magnesium vanadium oxide (MgVO₃) (#63), vanadium-site niobium, substituted fraction x = 1/8 by PBEsol → theoretical width of the largest electronic gap close to E_F 2.444 eV, theoretical energy separation between the highest filled and lowest empty states 0.262 eV
Mg2Sn2GeO8 (C2/m), Ga substituting for Sn, 1 in 4 by r2SCAN+D3(BJ)-ATM → theoretical width of the largest electronic gap close to E_F 2.743 eV, theoretical energy separation between the highest filled and lowest empty states 0.441 eV